[DFT-PBEsol] SiGeS4 [#7], 2/2 SL: theoretical band-gap energy = 2.5 eV
[DFT-r2SCAN] Hf2ZrTaW4Si4 [#39], 2/2 SL: crystallographic density Dx = 12.86 g cm⁻³, mean distance to the closest neighbouring atom = 2.592 Å, lattice parameter a = 17.70 Å, length of lattice vector b = 5.082 Å, c lattice constant = 8.481 Å, mean Ta–neighbor distance (15 nearest neighbors) = 2.991 Å
[DFT-PBEsol] NbPtSi [Pnma]: N(E) within ~0.4 eV of EF = 0.581 states/eV per atom
[vdW-DF3-opt2] CsAuHgTe2 [#67] (remark: doubtful: it includes the strain energy of another functional's geometry): formation energy = -0.4 eV per atom
[DFT-HSE06] cubic boron monophosphide: theoretical band-gap energy = 2.0 eV [lab value: band gap 2.1 eV (indirect)]
[DFT-r2SCAN] Sc4Ru2LiCu [#123], 1/1 SL: V/N = 17 Å³ per atom
[DFT-r2SCAN] IrRuO4 [P21], 2 + 2 superlattice: theoretical band-gap energy = 0.0 eV
[DD-PBE0] SrCaF4 [#123], 3/3 SL: theoretical band-gap energy = 12.2 eV
[EAM (force field)] MoWFe6 [#38], 1/1 SL: V/N = 13 Å³ per atom
[PET-OMAD-S+D3(BJ) (machine-learned potential)] MgSnN2 [Cm]: formation energy = -0.5 eV per atom
[DFT-PBEsol] Cs3Rb3TeSe5 [#157], 1/1 SL: effective mass of electrons = 0.25 m_e
[BEEF-vdW] TiCo2Pt [#123]: formation energy = -0.5 eV per atom